Computed values

When a surface N atom (bonded to 3 H and Si; donating an H bond to Cl, donating an H bond to N; level with the adsorbate-free surface's top heavy atom) beside reacted HCl (split into Cl (with no bond to the surface) and H (on N)) on (2×1)-reconstructed Si(100) surface with one Si–NH2 and one Si–H per dimer, all Si–NH2 on the same side of the row (surface coverage 0.85 nm⁻²) is calculated with r2SCAN on r2SCAN+rVV10 geometries (remark: other products may be lower), the Bader charge on N in the ground state is -1.54 e and the final-state Bader charge of N, including the core-hole charge is -1.42 e.
We ran r2SCAN on r2SCAN+rVV10 geometries on an N atom (bonded to 2 C and Hf; accepting an H bond from O) of intact adsorbed HfCp(NMe2)3 on amorphous HfO2 with 6.7 OH per nm² (coverage 0.84 per nm²) (remark: one small patch, and a learned potential made the glass; at best metastable, as a reacted form is lower; a bond of the surface opens) and found that its Bader charge on N in the ground state is -1.27 e, its final-state Bader charge of N, including the core-hole charge is -1.20 e and its screening electrons gained by the adsorbate with the core hole (Bader count, which overstates charge transfer) is 0.13.
We ran r2SCAN meta-GGA on the aluminum-hydrogen pair (Al_Ga–H_i) in wurtzite gallium(III) nitride (charge state -1) and found that its avg. Bader charge (3 N sites, 1.9 Å from defect center) is -1.78 e, its avg. Bader charge (2 Ga sites, 2.3 Å from defect center) is 1.63 e, its avg. Bader charge (2 Ga sites, 2.7 Å from defect center) is 1.61 e, its N QTAIM charge (single atom, 2.9 Å from the defect centre, lower-valued of 2 site types there) is -1.76 e, its average Bader charge of 2 N atoms 2.9 Å from the defect center (higher-valued of 2 types at that distance) is -1.60 e and its q_Bader(N) for one atom 3.0 Å from the defect center is -1.61 e.
We ran r2SCAN meta-GGA on the germanium-oxygen pair (Ge_Si–O_i) in beta-silicon nitride (charge state 0) and found that its q_Bader(N) for one atom 2.8 Å from the defect center is -2.32 e, its N QTAIM charge (single atom, 2.9 Å from the defect centre, lower-valued of 2 site types there) is -2.32 e, its net Bader charge of one nitrogen atom located 2.9 Å from the center of the defect, for the higher-valued of 2 kinds of site there is -2.09 e, its avg. Bader charge (2 N sites, 3.5 Å from defect center) is -2.33 e, its q_Bader(Si) for one atom 3.8 Å from the defect center is 3.11 e and its q_Bader(N) for one atom 3.9 Å from the defect center is -2.31 e.
We ran r2SCAN on r2SCAN+rVV10 geometries on an N atom (in C2H6N; bonded to 2 C, and to Ga of the surface) of the adsorbed product of the step SiMe3(NMe2) → SiMe3* + NMe2* on bare, unpassivated (110) GaAs (surface coverage 0.74 nm⁻²) (remark: the product may have lower forms) and found that its Bader charge on N in the ground state is -1.28 e, its final-state Bader charge of N, including the core-hole charge is -1.20 e and its screening electrons gained by the adsorbate with the core hole (Bader count, which overstates charge transfer) is 0.33.
When an N atom (in C8H23HfN4; bonded to 2 C and Hf, and to W of the surface; one of 3 alike) of reacted Hf(NMe2)4 (split into C8H23HfN4 (on W) and H (on W)) on clean (110) surface of tungsten (surface coverage 0.88 nm⁻²) is calculated with r2SCAN on r2SCAN+rVV10 geometries (remark: other products may be lower), the Bader charge on N in the ground state is -1.29 e, the final-state Bader charge of N, including the core-hole charge is -1.22 e, the screening electrons gained by the adsorbate with the core hole (Bader count, which overstates charge transfer) is 0.60 and the difference between the highest and lowest initial-state N 1s shifts of like atoms is 0.30 eV.
We ran r2SCAN on r2SCAN+rVV10 geometries on an N atom (in C2H7N, which has no bond to the surface; bonded to H and 2 C) of reacted Sn(NMe2)4 (split into C6H20N3Sn (with H2 from the slab, with no bond to the surface) and C2H7N (with H from the slab, with no bond to the surface)) on TiN(111), with a full layer of O in the places of the next N, and H on one O in three (coverage 1.08 per nm²) (remark: an idealized termination; other products may be lower) and found that its Bader charge on N in the ground state is -1.18 e.
When an N atom (bonded to H, C and N, and to Ru of the surface) of intact adsorbed benzotriazole on bare Ru(0001) (coverage 0.99 per nm²) is calculated with r2SCAN on r2SCAN+rVV10 geometries, the Bader charge on N in the ground state is -0.86 e, the final-state Bader charge of N, including the core-hole charge is -0.97 e and the screening electrons gained by the adsorbate with the core hole (Bader count, which overstates charge transfer) is 0.81.